Calculations on the Si_Cu–P_Cu defect pair in Cu (Fm-3m) (cell with 108 lattice sites, actual separation 4.40 Å, nominal site separation 4.37 Å, 2 mutual host neighbours) with RPBE on rescaled r2SCAN geometries (remark: the same calculation in r2SCAN missed its lab check on indium's pairs in Cu and Ag) yield a binding energy (positive if they attract) of 0.010 eV.